DFT results

Task: estimate the r2SCAN+U result for MoCrO3 (R-3, No. 148).
Answer: calculated min. direct gap 3.00 eV

Q: What does r2SCAN+rVV10 give for CdNa4P2 (R-3m, No. 166)?
A: The calculated min. direct gap is 1.29 eV.

Q: What does r²SCAN give for AgB3O5 (Pna2_1, No. 33)?
A: The calculated min. direct gap is 2.81 eV.

Q: What does r²SCAN give for ZnCsBP2O8 (P-1, No. 2)?
A: The calculated min. direct gap is 5.85 eV.

Task: estimate the r²SCAN result for NbIrBa2O6 (Fm-3m, No. 225).
Answer: calculated min. direct gap 1.70 eV and calculated band gap with SOC 1.54 eV

Task: estimate the r²SCAN result for cubic stannous tungstate.
Answer: calculated min. direct gap 3.99 eV and calculated band gap with SOC 3.80 eV
In the lab, SnWO4 (P213) shows a band gap of 2.7 eV (β (cubic), direct, approximate).

Task: estimate the r²SCAN result for FePSe (P21/c).
Answer: calculated min. direct gap 0.67 eV

Q: What does r²SCAN give for Ti4Lu2O11 (C2/c, No. 15)?
A: The calculated min. direct gap is 3.56 eV.

Task: estimate the r2SCAN+rVV10 result for diindium tritelluride (Cc, No. 9).
Answer: calculated min. direct gap 0.87 eV and calculated band gap with SOC 0.72 eV
Experimentally, In2Te3 (F-43m) has a smallest direct gap of 1.14 eV (298 K). Experimentally, In2Te3 (α, F-43m) has a band gap of 1.1 eV (298 K).

Task: estimate the r2SCAN+rVV10 result for Al(OH)2Cl·2H2O (C2/c).
Answer: calculated min. direct gap 5.82 eV

Task: estimate the r²SCAN result for BaPb2IF5 (P4/nmm).
Answer: calculated min. direct gap 3.73 eV and calculated band gap with SOC 2.95 eV

Task: estimate the r2SCAN+U result for huntite-type erbium ferroborate (R32, No. 155) (remark: 4f levels left out).
Answer: calculated min. direct gap 2.71 eV